First-principles data

* YInN2 [R-3m]: PET-MAD-S 1.6 (machine-learned potential) cell volume per atom 13.5 Å³/atom
* rhombohedral Sn2LiAs2 [R-3m]: PET-MAD-S 1.6 (machine-learned potential) cell volume per atom 23.5 Å³/atom
* rhombohedral GeSb2Se2Te2 [R3m]: PET-MAD-S 1.6 (machine-learned potential) cell volume per atom 27.2 Å³/atom
* orthorhombic Al5Ta3 [Pmmm], +1.2% isotropic strain within the (010) plane: MACE-MPA-0 (machine-learned potential) cell volume per atom 16.4 Å³/atom
* orthorhombic Ni4O5 [Cmcm]: PBEsol cell volume per atom 8.6 Å³/atom
* orthorhombic ZrMoCSn [Pmm2]: PBEsol cell volume per atom 18.6 Å³/atom
* cubic ordered Hf0.25Zr0.75N [Pm-3m]: MACE-MPA-0 (machine-learned potential) cell volume per atom 12.1 Å³/atom
* monoclinic NbTaZrN3 [C2/c], +1% [001] uniaxial strain: CHGNet 0.3.0 (machine-learned potential) cell volume per atom 11.3 Å³/atom
* Sc2GaAl3N6 [Cm], +1% uniaxial strain along [001]: PBEsol cell volume per atom 11.8 Å³/atom
* tetragonal NbHfO4 [P-4m2]: PET-OMat-S (machine-learned potential) cell volume per atom 11.1 Å³/atom
* hexagonal MoTiN2 [P-6m2], -2% isotropic strain within the (10-10) plane: PBEsol cell volume per atom 9.4 Å³/atom
* hexagonal PtPdSi [P-62m]: PET-OMat-S (machine-learned potential) cell volume per atom 14.8 Å³/atom